Formula, Case, Method, Remark, Fermi contact coupling A_iso of ¹⁷O [MHz], Smallest-magnitude ¹⁷O A-tensor principal component [MHz], ¹⁷O HFC tensor principal value of intermediate magnitude [MHz], ¹⁷O hyperfine principal value (largest in magnitude) [MHz]
"amorphous mixed oxide of indium, gallium and zinc in the atomic proportions 3:1:2", "O atom (neighbours Ga at 1.88 Å (which has 3 O), Ga at 1.90 Å (4 O), Ga at 1.95 Å (4 O); 2.96 Å from the defect) at an O vacancy with one H 2.2 Å away (charge 0; as H on metal; the missing O was bonded to 2 In and 1 Ga; the metals nearest to the vacant site are Ga at 1.7 Å, In at 2.0 Å, In at 2.4 Å, Ga at 3.4 Å and Zn at 3.5 Å)", LAK on r²SCAN geometries, not checked against measurements; a learned potential made the glass; this form is never the stable one in HSE06, -47.7, -38.7, -39.2, -65.1
"amorphous mixed oxide of indium, gallium and zinc in the atomic proportions 3:1:1", "O atom (neighbours Zn at 1.94 Å (which has 4 O), In at 2.13 Å (4 O), In at 2.13 Å (5 O); 3.48 Å from the defect) at an O vacancy holding one H (charge 0; as H on metal; the missing O was bonded to 2 In and 1 Zn; nearest metals In at 1.9 Å, Zn at 2.0 Å, In at 2.5 Å, Ga at 3.3 Å and In at 3.5 Å)", LAK on r²SCAN geometries, not checked against measurements; a learned potential made the glass; it may ionize in a larger cell; this form is never the stable one in HSE06, -26.0, -19.3, -19.5, -39.4
"amorphous mixed oxide of indium, gallium and zinc in the atomic proportions 1:1:4", "O atom (neighbours Zn at 1.96 Å (which has 4 O), In at 2.06 Å (3 O), In at 2.06 Å (4 O); 4.24 Å from the defect) at an O vacancy holding one H (charge 0; as H on metal; the missing O was bonded to 1 Ga and 2 Zn; nearest metals Ga at 1.9 Å, Zn at 2.0 Å, Zn at 2.3 Å, In at 2.8 Å and Zn at 3.5 Å)", r2SCAN, not checked against measurements; a learned potential made the glass; it may ionize in a larger cell; this form is never the stable one in HSE06, -64.0, -46.0, -46.0, -102
"amorphous mixed oxide of indium, gallium and zinc in the atomic proportions 5:1:3", "O atom (neighbours Ga at 1.86 Å (which has 4 O), Zn at 1.99 Å (3 O), Zn at 2.13 Å (4 O), In at 2.20 Å (5 O); 2.46 Å from the defect) at an O vacancy holding one H (charge 0; as H on metal; the missing O was bonded to 2 In and 2 Zn; nearest metals Zn at 2.0 Å, In at 2.1 Å, In at 2.1 Å, Zn at 3.2 Å and Zn at 3.5 Å)", r2SCAN, not checked against measurements; a learned potential made the glass; it may ionize in a larger cell; this form is never the stable one in HSE06, -42.7, -34.3, -34.7, -59.1
amorphous InGaZnO4 (cooled at 3 K/ps), "O atom (neighbours Zn at 2.04 Å (which has 4 O), In at 2.15 Å (5 O), In at 2.18 Å (5 O), In at 2.18 Å (3 O); 2.98 Å from the defect) at an O vacancy with one H 2.5 Å away (charge 0; as H on metal; the missing O was bonded to 3 In; the metals nearest to the vacant site are In at 2.1 Å, In at 2.1 Å, In at 2.2 Å, Zn at 2.9 Å and Ga at 3.5 Å)", r2SCAN, not checked against measurements; a learned potential made the glass; it may ionize in a larger cell; this form is never the stable one in HSE06, -75.1, -66.6, -67.4, -91.3
"amorphous mixed oxide of indium, gallium and zinc in the atomic proportions 1:3:6", "O atom (neighbours Zn at 1.90 Å (which has 2 O), In at 2.07 Å (5 O), In at 2.13 Å (5 O); 3.03 Å from the defect) at an O vacancy holding one H (charge 0; as H on metal; the missing O was bonded to 1 Ga and 3 Zn; nearest metals Zn at 1.5 Å, Zn at 1.9 Å, Zn at 2.3 Å, Ga at 2.5 Å and In at 3.6 Å)", HSE06 on r²SCAN geometries, not checked against measurements; a learned potential made the glass; it may ionize in a larger cell; this form is never the stable one in HSE06, -52.9, -44.8, -45.3, -68.7
"amorphous mixed oxide of indium, gallium and zinc in the atomic proportions 4:1:1", "O atom (neighbours Ga at 1.83 Å (which has 3 O), In at 2.16 Å (5 O), In at 2.20 Å (6 O); 4.43 Å from the defect) at an O vacancy holding one H (charge 0; as H on metal; the missing O was bonded to 3 In; nearest metals In at 1.9 Å, In at 2.3 Å, In at 2.8 Å, In at 3.1 Å and Ga at 3.1 Å)", LAK on r²SCAN geometries, not checked against measurements; a learned potential made the glass; the structure isn't a minimum in HSE06; this form is never the stable one in HSE06, -50.6, -35.5, -36.0, -80.3
amorphous gallium-zinc oxide (1:1 Ga:Zn), "O atom (neighbours Ga at 1.84 Å (which has 4 O), Ga at 1.85 Å (3 O), Ga at 1.89 Å (5 O); 3.17 Å from the defect) at an O vacancy holding one H (charge 0; as H on metal; the missing O was bonded to 2 Ga and 1 Zn; nearest metals Ga at 1.7 Å, Ga at 1.9 Å, Zn at 2.3 Å, Zn at 3.0 Å and Zn at 3.3 Å)", LAK on r²SCAN geometries, not checked against measurements; a learned potential made the glass; it may ionize in a larger cell; this form is never the stable one in HSE06, -97.0, -88.0, -89.0, -113
"amorphous mixed oxide of indium, gallium and zinc in the atomic proportions 1:1:2", "O atom (neighbours Ga at 1.89 Å (which has 4 O), Zn at 2.00 Å (4 O), In at 2.10 Å (5 O), Ga at 2.20 Å (3 O); 3.98 Å from the defect) at an O vacancy holding one H (charge 0; as H on metal; the missing O was bonded to 1 In, 1 Ga and 1 Zn; nearest metals In at 2.0 Å, Zn at 2.2 Å, Ga at 2.4 Å, Zn at 3.1 Å and Zn at 3.2 Å)", HSE06 on r²SCAN geometries, not checked against measurements; a learned potential made the glass; it may ionize in a larger cell; this form is never the stable one in HSE06, -61.5, -54.4, -54.7, -75.5
"amorphous mixed oxide of indium, gallium and zinc in the atomic proportions 1:4:1", "O atom (neighbours Ga at 1.86 Å (which has 3 O), Zn at 2.00 Å (4 O), Zn at 2.05 Å (5 O), In at 2.13 Å (5 O); 3.58 Å from the defect) at an O vacancy holding one H (charge 0; as H on metal; the missing O was bonded to 1 In and 2 Ga; nearest metals Ga at 1.7 Å, Ga at 1.9 Å, In at 2.4 Å, Ga at 3.4 Å and Zn at 3.5 Å)", r2SCAN, not checked against measurements; a learned potential made the glass; it may ionize in a larger cell; this form is never the stable one in HSE06, -73.3, -64.3, -64.7, -90.9
amorphous indium-zinc oxide (1:5 In:Zn), "O atom (neighbours Zn at 1.95 Å (which has 4 O), Zn at 1.96 Å (5 O), Zn at 1.99 Å (4 O), In at 2.15 Å (4 O); 3.33 Å from the defect) at an O vacancy holding one H (charge 0; as H on metal; the missing O was bonded to 2 In and 1 Zn; nearest metals Zn at 2.0 Å, In at 2.1 Å, In at 2.6 Å, Zn at 2.8 Å and Zn at 3.0 Å)", LAK on r²SCAN geometries, not checked against measurements; a learned potential made the glass; it may ionize in a larger cell; this form is never the stable one in HSE06, -26.9, -19.9, -20.1, -40.6
amorphous gallium-zinc oxide (1:5 Ga:Zn), "O atom (neighbours Zn at 1.87 Å (which has 2 O), Zn at 1.89 Å (4 O), Zn at 1.89 Å (4 O); 5.05 Å from the defect) at an O vacancy holding one H (charge 0; as H on metal; the missing O was bonded to 2 Ga and 1 Zn; nearest metals Ga at 1.7 Å, Zn at 2.0 Å, Ga at 2.9 Å, Zn at 3.0 Å and Zn at 3.3 Å)", r2SCAN, not checked against measurements; a learned potential made the glass; it may ionize in a larger cell; this form is never the stable one in HSE06, -55.6, -49.7, -50.0, -67.1